A surface Al atom (bonded to 3 O, and to N of the adsorbate; 0.4 Å above the adsorbate-free surface's top heavy atom) beside intact adsorbed SiMe3(NMe2) on bare α-Al2O3(0001) (coverage 0.73 per nm²) was studied in r2SCAN+rVV10, where its length of the Al–O bond equals 1.73 Å and its distance from surface Al to the bonded N atom of the adsorbate equals 1.99 Å.